Simulation summary

Within r²SCAN, ZnAuF5 (space group P-1) is found to have a gold electric field gradient (Vzz) of -21.9 ×10²¹ V/m² and an asymmetry parameter of the electric field gradient at Au of 0.14.
Within r²SCAN, tetragonal Ba₄Pd₂Au (space group I4̄2d) is found to have a gold electric field gradient (Vzz) of -12.7 ×10²¹ V/m², an asymmetry parameter of the electric field gradient at Au of 0.00, a magnitude of e²qQ/h at the Au site of 167 MHz and a max. NQR freq. (Au) of 83.7 MHz.